First-principles data

crystal & space group & system & method & remark & result \\
\hline
MnZrS3 & P21/m & (100) surface, 13.9 Å film & HSE03 & doubtful: this k-mesh is coarse for a metal & workfunction 5.28 eV \\
ScIr2Co & C2/m & - & PET-OMat-S (machine-learned potential) & - & bulk modulus B 212 GPa \\
FeBiO$_4$ & Cmmm, no. 65 & - & PBEsol+DMFT & - & maximum dynamically screened moment of a d shell in the paramagnetic state 4.658 μ_B; maximum instantaneous local moment of a d shell 4.693 μ_B \\
Ba$_2$HfFeO$_6$ & Fm-3m, no. 225 & neutral hafnium on the barium site (HfBa), 30-atom cell & PBEsol & doubtful: the cells may be in different spin or electronic states, so their differences needn't come from the stated change & DOS near E$_F$ (about ±0.4 eV) 0.293 states/eV per atom; spin polarization P close to the Fermi level -24.38 %; net magnetic moment of the simulation cell (spin only) 13.55 μ_B; highest spin moment of any atom 3.688 μ_B \\
NbMo$_3$Al$_2$C$_2$ & P3m1, no. 156 & tin atom occupying an aluminum lattice site (SnAl) (next to 6 Al, 3 Mo and 3 Nb), 1 in 8 & vdW-DF & - & DOS near E$_F$ (about ±0.4 eV) 0.583 states/eV per atom \\
Fe12Ga3Ge & Imm2 & - & PBEsol & - & V/N 11.7 Å³/atom \\
ordered PbS$_{0.25}$Se$_{0.25}$Te$_{0.5}$ & C2/m, no. 12 & (010) surface plane, 6.6 Å film & r²SCAN & - & calculated direct gap E$_g$,dir 0.361 eV \\
Ta$_6$Ru$_5$Rh & C2/m, no. 12 & (100) surface plane, 18.7 Å film & HSE06 & - & workfunction 4.60 eV \\